DFT results

LAK + Landauer transport gives substitutional Zn on Ti sites at the (113) twin boundary in C54 TiSi2 (2.79 solute atoms per nm², with a the shortest axis and c the longest) (remark: the same calculation in r2SCAN missed its lab check on pure metals' clean boundaries; may not be converged) an increase in resistance-area product over the clean boundary of 0.21 fΩ m², a RA product of 1.87 fΩ m², a mean reflection coefficient for electrons of 53.0 % and a Landauer G/A of 0.2838 ×10¹⁵ S/m².

LAK + Landauer transport gives Cl at the (114)[1-10] Σ9 STGB of fcc Ir (substituting for Ir, 0.8 solute atoms per nm²) (remark: the same calculation in r2SCAN missed its lab check on pure metals' clean boundaries; a lower structure may exist; may not be converged) an increase in resistance-area product over the clean boundary of 0.025 fΩ m², a RA product of 0.595 fΩ m², a mean reflection coefficient for electrons of 54.5 % and a Landauer G/A of 0.9163 ×10¹⁵ S/m².